DFT results

compound; case; theory; remark; result
bulk SnO2 (P42/mnm) in which Pb substitutes for 4.17 mol% of the Sn (dopant density 1.1×10²¹ cm⁻³); periodic neutral impurities, r2SCAN lattice of the undoped host, spin-orbit coupling neglected; LAK on r²SCAN geometries; not checked against measurements; "shift of the valence band edge on doping (aligned at the host's cores) -0.013 eV; spectral weight kept by the valence band edge 100 %; share of the valence band edge on Pb 0.0 %; shift of the conduction band edge on doping (aligned at the host's cores) -0.152 eV; spectral weight kept by the conduction band edge 95 %; share of the conduction band edge on Pb 8.4 %"
bulk ZnO (P63mc) in which iodine occupies 2.78% of the oxygen positions (impurity density 1.2×10²¹ cm⁻³); periodic neutral impurities, r2SCAN lattice of the undoped host, spin-orbit coupling neglected; TASK on r²SCAN geometries; not checked against measurements; "shift of the valence band edge on doping (aligned at the host's cores) 0.027 eV; spectral weight kept by the valence band edge 90 %; share of the valence band edge on I 1.8 %; shift of the conduction band edge on doping (aligned at the host's cores) -0.031 eV; spectral weight kept by the conduction band edge 95 %; share of the conduction band edge on I 1.1 %"